Computed values

ZnCd2S2Te (#156), uniaxial strain ∥ [1-100]: +1.5%
functional: DFT (LDA)
volume: 24.8 Å³ per atom

Al4PtNiCo2 (#25)
functional: DFT-HSE06
remark: doubtful
lowest optical phonon at the zone centre (negative if imaginary): 98.35 cm⁻¹

KClF6 (#166), +0.8% biaxial strain parallel to (11-20)
functional: DSH
calculated smallest direct gap: 7.154 eV

zirconium germanate (#88), (001)-plane biaxial strain: -1.5%, cell clamped out of plane
functional: DFT-PBEsol
energy relative to the unstrained cell: 9.382 meV/atom
mean in-plane stress, positive in tension: -9.331 GPa

2H-aluminium phosphide, -1.5% biaxial strain parallel to (0001)
functional: DFT (LDA)
remark: without LO-TO splitting
highest zone-center phonon: 451 cm⁻¹

PbFe5 (#123)
functional: DFT-PBEsol
bulk modulus: 120 GPa

Co3Mn2Si (#194)
functional: optB88-vdW
remark: doubtful: it includes the strain energy of another functional's geometry
formation energy: -0.12 eV per atom

NiCo2La6 (#162)
functional: SevenNet-0 (machine-learned potential)
remark: doubtful: it relaxed to a cell whose proportions differ from the given one's by over 8%
elastic constant C11: 27.48 GPa
elastic constant C12: 37.44 GPa
elastic constant C13: 31.68 GPa
elastic constant C33: 46.60 GPa
elastic constant C44: 5.43 GPa